Simulation summary

compound & symmetry & case & functional & remark & configurational energy relative to the ordered Amm2 structure containing 0% unlike pairs [meV/atom] \\
\hline
ordered Ti3Te0.5S0.5 & Amm2, orthorhombic & Amm2 ordered phase, 67% dissimilar pairs & HISS+SOC & doubtful: it includes the strain energy of another functional's geometry & 11.52 \\